{"compound": "Rb3SiS3", "space_group": "C2/m, monoclinic", "method": "HSE06 hybrid DFT", "computed E_gap [eV]": 3.72}
{"compound": "Hf2O3Cl2", "space_group": "C2/m, monoclinic", "method": "HSE06 hybrid DFT", "computed E_gap [eV]": 6.52}
{"compound": "VBaLiO4", "space_group": "P63, hexagonal", "method": "r2SCAN meta-GGA", "optical dielectric constant calculated with r2SCAN": 3.22}
{"compound": "BeNaP", "space_group": "P4/nmm, tetragonal", "method": "DFT (PBE)", "formation energy [eV/atom]": -0.46}
{"compound": "ReP", "space_group": "P213", "method": "r2SCAN meta-GGA", "bulk modulus B_0 [GPa]": 204}
{"compound": "LaCuOSe", "space_group": "P4/nmm", "method": "r²SCAN+rVV10", "density [g/cm^3]": 6.92, "energy relative to competing phases [meV atom⁻¹]": -48, "cohesive energy [eV/atom]": 5.73}
{"compound": "Al2Rb2Se3S", "space_group": "P1, triclinic", "method": "G0W0@r²SCAN, before the exciton", "computed G₀W₀ quasiparticle gap (excitonic effects neglected) [eV]": 4.82}
{"compound": "Cs6Te2S", "space_group": "P42/mnm, tetragonal", "method": "DFT (PBE)", "atomic volume [Å^3/atom]": 67.5}
{"compound": "actinium fluoride", "space_group": "P63/mmc, hexagonal", "method": "r²SCAN+rVV10", "bulk modulus B_0 [GPa]": 115}
{"compound": "Os2Cr2V", "space_group": "I4/mmm, tetragonal", "method": "DFT (PBE)", "density [g/cm^3]": 13.61, "energy relative to competing phases [meV atom⁻¹]": 89, "cohesive energy [eV/atom]": 6.12, "density of states at the Fermi level [per eV per atom]": 1.07}
{"compound": "MgC2O4Cl2", "space_group": "C2", "method": "r²SCAN+rVV10", "computed E_gap [eV]": 5.41}
{"compound": "TiMnBr4", "space_group": "P-3m1, trigonal", "method": "r²SCAN+rVV10", "formation energy [eV/atom]": -1.29}
{"compound": "AlCuPd2", "space_group": "P4/mmm, tetragonal", "method": "r2SCAN meta-GGA", "computed E_gap [eV]": 0.00}
{"compound": "NiCuF5", "space_group": "C2, monoclinic", "method": "r²SCAN+U", "energy relative to competing phases [meV atom⁻¹]": 37}
{"compound": "WVSr2O6", "space_group": "I4/m, tetragonal", "method": "HSE06 hybrid DFT", "computed minimum direct energy gap [eV]": 1.45, "density [g/cm^3]": 6.78}
{"compound": "Sc2BaSe4", "space_group": "Cmcm, orthorhombic", "method": "r²SCAN+rVV10", "first-stage gravimetric selenium release capacity [%]": 8.7}